First-principles data

At the SevenNet-l3i5 (machine-learned potential) level, HfSeTe (space group P21/m) (remark: doubtful: it includes the strain energy of another functional's geometry) shows a formation energy from the elements of -1.1 eV per atom.

According to r²SCAN, In5CdPd2 (space group Amm2) (under 3 GPa pressure) has a mean atomic volume of 21 Å³ per atom.

At the r²SCAN+D3(BJ) level, SnTa2TiS8 (space group P2/m) (using the TiTa2VS8 cell parameters) shows a near-Fermi-level density of states (DOS, window half-width ≈ 0.4 eV) of 0.368 states/eV per atom, an isotropic shear modulus μ (Hill approximation) of 34.54 GPa, an E_Hill of 86.92 GPa and a Poisson's ratio νH in the Hill approximation of 0.258.

At the TPSS level, In2AuNi3 (space group P6/mmm) (-2.4% biaxial strain parallel to (0001), zero out-of-plane strain) shows a calculated energy band gap of 0.0 eV.